Calculated properties

Formula & Symmetry & Case & Method & Remark & Result \\
\hline
C8H6Te2 & P21/c & - & r²SCAN+D3(BJ) & doubtful & harmonic average of the effective mass of holes over crystal directions 1.447 m_e \\
LiAuAl2Se4 & I-42m & - & LDA (VWN) & doubtful & harmonic average of the effective mass of holes over crystal directions 0.829 m_e \\
Ca2MgSi2S7 & P-421m & - & PBEsol & - & harmonic average of the effective mass of holes over crystal directions 3.275 m_e; median optical transition energy 6.308 eV \\
CdI2-type SiS2 & - & pressurized to 8 GPa & rev-vdW-DF2 & - & harmonic average of the effective mass of holes over crystal directions 0.458 m_e \\
UBi2O6 & P-3m1 & +2% (0001) biaxial strain & mTASK & - & harmonic average of the effective mass of holes over crystal directions 1.625 m_e \\
CH8N4O4S & P-1 & - & vdW-DF2 & doubtful & harmonic average of the effective mass of holes over crystal directions 6.948 m_e \\
BaCa5O6 & C2/m & - & r2SCAN & doubtful & harmonic average of the effective mass of holes over crystal directions 1.288 m_e \\
Mg2Al2Te5 & P-3m1 & - & rev-vdW-DF2 & - & harmonic average of the effective mass of holes over crystal directions 0.763 m_e \\
tetragonal KNbO3 & - & [110], [001] shear strain component = +1.8% & PBEsol & doubtful & harmonic average of the effective mass of holes over crystal directions 1.474 m_e \\
MgCd3S2Se2 & R3m & - & PBEsol+D3(BJ) & - & harmonic average of the effective mass of holes over crystal directions 0.307 m_e; modulus of rigidity (Hill average) 14.67 GPa; polycrystalline Young's modulus (Hill) 40.68 GPa; C11 85.02 GPa; C12 50.15 GPa \\
RbCdCl2Br & P4/mmm & - & EV93 & - & harmonic average of the effective mass of holes over crystal directions 0.624 m_e \\
Pb2Sn2HgS5 & Cm & +1.5% (001) biaxial strain & HSE06 & doubtful & harmonic average of the effective mass of holes over crystal directions 0.397 m_e \\
Cs2Ag2HfSe4 & C222 & - & SCAN & - & harmonic average of the effective mass of holes over crystal directions 0.784 m_e \\
Ga2Se2Te & I41md & +0.5% (100) biaxial strain & r2SCAN & - & harmonic average of the effective mass of holes over crystal directions 0.492 m_e; energy relative to the unstrained structure 0.188 meV atom⁻¹; half-trace of the in-plane stress tensor (compression negative) 0.292 GPa \\
Ta2O5 & Pbam & +2% strain along the [100] axis, no transverse cell relaxation & mBJ & doubtful & harmonic average of the effective mass of holes over crystal directions 5.334 m_e \\
Rb2CaMgSb2 & P-4m2 & - & vdW-DF3-opt2 & doubtful & harmonic average of the effective mass of holes over crystal directions 0.851 m_e \\
Al3GaP4S12Se4 & P1 & - & PBEsol & - & harmonic average of the effective mass of holes over crystal directions 0.780 m_e; median optical transition energy 5.474 eV \\
C14H24Sn2 & C2/m & - & r²SCAN+rVV10+SOC & doubtful & harmonic average of the effective mass of holes over crystal directions 2.880 m_e \\
Sb2As2Se3Te3 & R3m & - & rev-vdW-DF2 & doubtful: the gap is so narrow that the bands may be inverted & harmonic average of the effective mass of holes over crystal directions 0.115 m_e \\
GeSe2 & I-42d & +1.6% (001) biaxial strain & LAK & - & harmonic average of the effective mass of holes over crystal directions 0.560 m_e; energy relative to the unstrained structure 0.746 meV atom⁻¹; half-trace of the in-plane stress tensor (compression negative) 0.318 GPa \\
C2H5N3O3 & Cc & pressurized to 3 GPa & HSE06+D3(BJ) & doubtful & harmonic average of the effective mass of holes over crystal directions 3.524 m_e \\
Sb2MoO6 & Aea2 & - & PBEsol & doubtful & harmonic average of the effective mass of holes over crystal directions 3.359 m_e \\
Pb3Sb2O8 & C2/m & +3% (001) biaxial strain & LDA & - & harmonic average of the effective mass of holes over crystal directions 1.408 m_e \\
Rb2SrCdSb2 & P-4m2 & - & PBEsol & - & harmonic average of the effective mass of holes over crystal directions 0.714 m_e \\